Simulation summary

Crystal & System & Functional & Remark & Mean N-Ir ICOHP (added N bonded to 3 Ir, in an hcp hollow) [eV] & Mean N-Ir bond order ICOBI (added N bonded to 3 Ir, in an hcp hollow) \\
\hline
clean Ir(111) surface after uptake of 5.2 N atoms/nm² & in-plane supercell area: 0.76 nm2 & r2SCAN+rVV10 & from a provisional projection & -5.10 & 0.72 \\